crystal; space group; functional; specific isochoric heat capacity cv at T = 298 K [J/g·K]
MnCr2Se3S; Cm, monoclinic; r2SCAN; 0.379
Ca6PdO8; Fm-3m, cubic; r2SCAN; 0.640
Ga4SnS7; Pc; r2SCAN; 0.430
Ag2TeSeS2; Cc, monoclinic; r2SCAN+rVV10; 0.292
Ca3Ga2N4; C2/c, monoclinic; r2SCAN; 0.570
Mg(VO)2(PO4)2; P2_1/c, monoclinic; r2SCAN+U; 0.698
Ca2Ti3O8; C2/m, monoclinic; r2SCAN; 0.695
Ba2Se3; Cmc2_1, orthorhombic; r2SCAN+rVV10; 0.238
BaSr2TiO5; Immm, orthorhombic; r2SCAN; 0.429
Sr3BiN; Pm-3m; r2SCAN+rVV10; 0.243
Ge(SO4)2 (germanium(IV) sulfate); C2/c, monoclinic; r2SCAN+rVV10; 0.640
SrMgV(PO4)2; P-1, triclinic; r2SCAN+U; 0.616
MnSiF6 (manganese fluosilicate); R-3, rhombohedral; r2SCAN+U; 0.767
MgSe; R3m; r2SCAN+rVV10; 0.443
MgNiPdF6; P42nm; r2SCAN+U; 0.622
MgGaAlTeSe3; P1, triclinic; r2SCAN+rVV10; 0.332
Sr2VO3(PO4); Cm, monoclinic; r2SCAN; 0.534
Ba2InGaS5; Cmc2_1, orthorhombic; r2SCAN+rVV10; 0.337
CsAg(NO3)2; C2/m, monoclinic; r2SCAN; 0.460
Cs2MoBrCl5; I4mm, tetragonal; r2SCAN+U+rVV10; 0.345
brannerite-type magnesium metavanadate; -; r2SCAN; 0.723
SrS; Pm-3m; r2SCAN; 0.399
Na2AgF4; P2_1/c, monoclinic; r2SCAN; 0.678
Ruddlesden-Popper K3Ni2F7; -; r2SCAN+U; 0.725